Simulation summary

amorphous InGaZnO4 of low density (4.75 g/cm³), O atom (neighbours Zn at 1.94 Å (which has 4 O), Zn at 1.95 Å (4 O), In at 2.03 Å (5 O); 2.83 Å from the defect) at an O vacancy holding one H (charge -1; as H on metal; the missing O was bonded to 1 In, 1 Ga and 1 Zn; nearest metals Zn at 1.6 Å, Ga at 2.0 Å, In at 2.5 Å, Ga at 3.2 Å and Zn at 3.7 Å) by r2SCAN (remark: such values missed their lab check; a learned potential made the glass; metals trap two of the electrons, and in HSE06 such forms are almost never as stable as charge +1; the sign means little, as η is near 1) -> quadrupole coupling C_Q of ¹⁷O 3.99 MHz, field-gradient asymmetry η 0.95